Calculated properties

A knocked-on silicon atom in Si2N2O (sinoite structure, axes c < b < a, bonded to 3 N and 1 O, 200-atom cell at 0 K, recoil about 3° off [001] and 12° from pointing at a bonded neighbour, passing 0.2 Å from the Si atom 4.8 Å ahead) was studied in r²SCAN molecular dynamics (remark: this method missed its lab check in oxides; from the kinematics of one head-on collision with a free atom), where its minimum H ion energy to give the threshold recoil (for any lasting damage) equals 161 eV, its minimum He ion energy to give the threshold recoil (for any lasting damage) equals 49.5 eV, its minimum B ion energy to give the threshold recoil (for any lasting damage) equals 26.9 eV, its minimum F ion energy to give the threshold recoil (for any lasting damage) equals 22.4 eV, its minimum Ar ion energy to give the threshold recoil (for any lasting damage) equals 22.3 eV and its minimum As ion energy to give the threshold recoil (for any lasting damage) equals 27.2 eV.

HCO on CH2CHCH2-precovered Ir(211) (1.8 CH2CHCH2/nm²) (in-plane cell area 1.09 nm²) was studied in rev-vdW-DF2 (remark: this method missed its lab check on clean surfaces), where its formation energy (against CH4(g), H2O(g) and H2(g)) equals 0.70 eV and its change in adsorption energy from the clean surface (positive if weaker) equals 0.05 eV.

Within ωB97M-V/C-PCM//B3LYP-D4, aqueous hydrolysis of the Si-O bond joining Si(C2H5)(CH3)2 and OSiH3 in a silylated-oxide or low-k-film cluster model, with water as the only reagent (+3 explicit H2O, pure H2O, direct, no adduct) (remark: this method missed its lab check) is found to have a Gibbs energy of the reactant complex relative to the separated reactants (25 °C) of 27.5 kJ/mol, a Gibbs energy of the transition state relative to the separated reactants (Si-O forms and Si-O breaks, 25 °C) of 157.9 kJ/mol and a Gibbs energy of the product complex relative to the separated reactants (25 °C) of 31.4 kJ/mol.

Within DD-r²SCAN, Ti incorporated on the W sublattice in 2H-WSe2 (space group P63/mmc) (total spin moment of 0 μB in the 0 charge state and 1 μB in the -1 charge state) (remark: the spin is unsure; such values missed their lab check) is found to have an emission width at 0 K (electron capture at charge 0) of 0.03 eV and an emission width at 0 K (hole capture at charge -1) of 0.03 eV.

Within LAK ΔSCF on r²SCAN geometries, a Zn atom (neighbours O at 1.95, 1.96, 1.98 and 1.99 Å; nearest metal Zn at 2.81 Å; 2.31 Å from the defect) at interstitial H (charge +1; as a hydroxyl; nearest metals Zn at 2.3 Å, Zn at 2.4 Å, Zn at 2.6 Å, Zn at 2.6 Å and Zn at 2.6 Å) in In-Zn-O in the amorphous phase (In:Zn at. ratio 1:2) (remark: not checked against measurements; a learned potential made the glass; without the cell's charged background, about 0.2 eV higher per unit of positive charge) is found to have a core-level Zn 2p binding-energy shift (relative to its element's mean in the defect-free film) of 0.50 eV.

one Cs atom on free-standing monolayer h-BN with a four-atom hole (one N and its three neighbours) whose 6 rim atoms each carry one H was studied in RPBE on r²SCAN+rVV10 geometries (remark: not checked against measurements), where its barrier to pass through the sheet from where it lands equals 2.73 eV.

Within hybrid DFT (HSE06), Y incorporated on the Sn sublattice in tetragonal rutile SnO2 (total spin moment of 2 μB in the +1 charge state and 1 μB in the 0 charge state) is found to have a mass-weighted displacement ΔQ between the charge states (+1/0) of 3.49 amu^½ Å and a largest displacement of an atom between the charge states (+1/0) of 0.20 Å.

Within DD-PBE0 on HSE06 geometries, Nb on Hf's site next to a vacancy of O in monoclinic HfO2 (space group P21/c) (charge 0, spin 1/2, on the O site with 4 Hf at a mean 2.20 Å, about C1 symmetry, nucleus: Hf with 7 O at 2.04 to 2.24 Å, 3.56 Å from the atom with the most spin) is found to have a net spin on the atom (in its Voronoi cell) of 0.002 electrons.

A pair made of Si incorporated on the Al sublattice and a N vacancy in wurtzite AlN (space group P63mc) (charge -1, spin 1/2, about Cs symmetry, nucleus: N with 4 Al at 1.86 to 1.93 Å, 3.52 Å from the atom with the most spin, mean of 2 alike) was studied in hybrid DFT (HSE06), where its net p spin on the atom (in its PAW sphere) equals 0.030 electrons.

Within rev-vdW-DF2, an ordered monolayer of the phosphonic acid C6H7O3P (R-PO(OH)2 → RPO3H* + H*, R = phenyl, H* on a surface anion) on clean α-Al2O3(1-102) surface (packing density 2.74 molecules/nm², 2 per supercell) (remark: protons moved, so the layer isn't quite the equation's product) is found to have a mean number of bonds to the surface of 2 per molecule and a mean bond length from the molecule's O to the surface's Al of 1.84 Å.

An O atom (bonded to 1 In, 1 Ga and 2 Zn at 1.82 to 2.29 Å) in amorphous InGaZnO_x (In/Ga/Zn molar ratio 5/1/6) (quenched sample no. 5, free of defects) was studied in HSE06 on r²SCAN geometries (remark: such values missed their lab check; a learned potential made the glass), where its quadrupole coupling C_Q of ¹⁷O equals -3.02 MHz.

sulfur substituted on an Si site at the coincidence interface of tetragonal MoSi2(110) with O-terminated low (α) quartz SiO2(0001) (area per solute 1.59 nm², supercell with 9:7 surface cells, rotation angle 19°, in-plane strains in SiO2 of 4.4% and 4%) was studied in DFT (PBEsol) (remark: the same calculation in r2SCAN missed its lab check; an idealized interface, with no sites tried inside the SiO2; the partner has distorted; the conductor would break within itself first; the fracture surfaces are metastable; the bare oxygen-rich face may have a lower form), where its Rice-Wang change in the work of separation per solute atom (negative if embrittling) (solute on the MoSi2 fracture surface) equals -1.64 eV.